First-principles data

crystal & space group & functional & result \\
\hline
C$_{14}$H$_4$O$_6$ & P2$_1$/c & r2SCAN + SOC & valence spin splitting 0.00 meV; valence spin splitting coefficient α 0.00 eV Å; conduction spin splitting 0.00 meV; conduction spin splitting coefficient α 0.00 eV Å \\
La$_3$N$_2$Br$_3$ & Cmcm & r2SCAN + SOC & valence spin splitting 0.00 meV; valence spin splitting coefficient α 0.00 eV Å; conduction spin splitting 0.00 meV; conduction spin splitting coefficient α 0.00 eV Å \\
Ba$_2$AuP & Fm$\bar{3}$m & r2SCAN + SOC & valence spin splitting 0.00 meV; valence spin splitting coefficient α 0.00 eV Å; conduction spin splitting 0.00 meV; conduction spin splitting coefficient α 0.00 eV Å \\
Ti$_2$ON$_2$ & P1 & r2SCAN + SOC & valence spin splitting 3 meV; conduction spin splitting 0.00 meV \\
Ag5(PO4)Se & P4/nmm & r2SCAN + SOC & valence spin splitting 0.00 meV; valence spin splitting coefficient α 0.00 eV Å; conduction spin splitting 0.00 meV; conduction spin splitting coefficient α 0.00 eV Å \\
Y$_2$CrN$_4$ & P2$_1$/m & r2SCAN + SOC & valence spin splitting 0.00 meV; valence spin splitting coefficient α 0.00 eV Å; conduction spin splitting 0.00 meV; conduction spin splitting coefficient α 0.00 eV Å \\
RbLaCdO$_3$ & P2$_1$/m & r2SCAN + SOC & valence spin splitting 0.00 meV; valence spin splitting coefficient α 0.00 eV Å; conduction spin splitting 0.00 meV; conduction spin splitting coefficient α 0.00 eV Å \\
Ba$_6$As$_3$N & R$\bar{3}$ & r2SCAN + SOC & valence spin splitting 0.00 meV; valence spin splitting coefficient α 0.00 eV Å; conduction spin splitting 0.00 meV; conduction spin splitting coefficient α 0.00 eV Å \\